Calculated properties

[HSEsol] Mg₂ZnN₂ in I4/mmm, No. 139: E_form = -0.60 eV/atom
[r²SCAN] TaIr₂B₂ in Cc, No. 9: K0 = 319 GPa
[r2SCAN+rVV10] Ag₃TaSe₄ in P4̄3m, No. 215: shear modulus = 9 GPa, Young modulus = 25 GPa
[HSE] MnSc₂Se₂S₂ in Cm, No. 8: net magnetic moment μ = 0.00 μ_B/atom
[r²SCAN] BaS8 in C2: E_form = -0.53 eV/atom
[r²SCAN] Cs4Pt in Cmcm (remark: the magnetic order is undecided): net magnetic moment μ = 0.04 μ_B/atom
[G0W0@r2SCAN] Ba4In8AsP7 in P3m1, start: r²SCAN, carriers: holes: single-shot GW effective mass of holes in the lightest direction = 0.08 mₑ, mh* (G0W0, heaviest direction) = 0.48 mₑ, assured DOS mass md* for holes from G₀W₀ = 0.25 mₑ, G₀W₀ valence-band complexity factor = 1.6, assured Nv*K* for holes from single-shot GW = 1.6
[r²SCAN] Pa2BeB10 in I4/mmm: volume = 9.5 Å³ per atom